| formula | space group | case | method | result |
|---|---|---|---|---|
| Mg2HgO3 | R-3m | - | GGA-PBEsol | C13 59.20 GPa; C33 389.3 GPa; C44 5.78 GPa; Poisson's ratio (Voigt–Reuss–Hill average) 0.375 |
| HgMg2S2Se | R3m | - | GGA-PBEsol | mh* (harmonic average over directions) 0.262 m₀; VRH shear modulus G 15.41 GPa; Young's modulus (Voigt–Reuss–Hill average) 42.20 GPa; C11 77.40 GPa; C12 46.65 GPa |
| CsKSbF6 | P3m1 | - | SevenNet-0 (machine-learned potential) | VRH shear modulus G 5.28 GPa; Young's modulus (Voigt–Reuss–Hill average) 14.30 GPa; C11 30.22 GPa; C12 15.72 GPa; C13 9.21 GPa; C33 22.61 GPa |
| Pd5Al3 | Cmmm | in the unit cell of Ni5Al3 | rMS-RPBEl | N(E) within ~0.2 eV of EF 0.268 states/eV per atom |
| ScAlIn | F-43m | - | SevenNet-l3i5 (machine-learned potential) | polycrystalline P-wave velocity 4.795 km s⁻¹; transverse sound velocity vt of the polycrystalline aggregate 2.132 km s⁻¹; Debye temperature ΘD from the average sound velocity 248.5 K |
| SrVF6 | R-3m | ε_biax = +2% in the (11-20) plane | r2SCAN meta-GGA | maximum local spin moment 0.832 Bohr magnetons; energy difference ΔE with respect to the unstrained lattice 0.523 meV/atom; average of the two in-plane principal stresses (tension taken as positive) 1.016 GPa |
| BaMg2Sb2 | I4/mmm | - | PET-MAD-S 1.6 (machine-learned potential) | ΔHf -0.96 eV/atom |
| Hf2PdN | R-3m | - | r2SCAN meta-GGA | ρab (phonon-limited, 300 K) 28.99 uOhm cm; c-axis electron-phonon resistivity at 300 K 70.02 uOhm cm; electron-phonon coupling strength λ 0.607; electron mean free path λ (300 K) 3.631 nm |